First-principles data

Compound	System	Theory	Remark	Result
Si(100)-(2×1) passivated with one Br per dimer atom (two per dimer)	etch step (*Si)SiBr3 → *SiBr + SiBr2(g) (SiBr2 leaving; once the site has reacted with 2 HBr), simulation cell with a 1.18 nm² cross-section parallel to the surface	transition-state theory on HSE06-D3(BJ)//r2SCAN+rVV10 with a CCSD(T) cluster correction	r2SCAN+rVV10 missed its lab check on barriers; includes the strain of a crowded layer	log10 of the barrier-crossing rate constant in s⁻¹ at 25 °C -11.0; log10 of the barrier-crossing rate constant in s⁻¹ at 250 °C -0.5; log10 of the barrier-crossing rate constant in s⁻¹ at 600 °C 5.1
hydroxylated (101) surface of α-cristobalite SiO2, 4.9 OH nm⁻², all single silanols	reaction O-SiMe3* + N2O → O-SiMe2(OMe)* + N2 (oxidant's insertion; following O-H* + SiMe3(NMe2) → O-SiMe3* + HNMe2; the grafted Si is bonded to one O of the surface), cell cross-section 1.63 nm² parallel to the surface	transition-state theory on ωB97M-V//r2SCAN+rVV10 with a CCSD(T) cluster correction	not checked against measurements	log10 of the rate coefficient in s⁻¹ for crossing the barrier out of the adsorbed state at 300 °C -12.1; log10 of the rate coefficient in s⁻¹ for crossing the barrier out of the adsorbed state at 400 °C -8.5
H-covered Si(001)-2×1, with its top two layers of Ge	reaction H* + H* → H2(g) (recombinative desorption) at the two atoms of one dimer (Ge-H and Ge-H), cell cross-section 2.36 nm² parallel to the surface	transition-state theory on r2SCAN+rVV10	this method missed its lab check on barriers; a higher saddle may lie on the way; a lower path may exist; other bonds change too; the surface rearranged as it relaxed	log₁₀ of the first-order rate constant for barrier crossing at 400 °C, in s⁻¹ -2.6; log₁₀ of the first-order rate constant for barrier crossing at 600 °C, in s⁻¹ 1.1; log₁₀ of the first-order rate constant for barrier crossing at 800 °C, in s⁻¹ 3.5; log₁₀ of the first-order rate constant for barrier crossing at 1000 °C, in s⁻¹ 5.1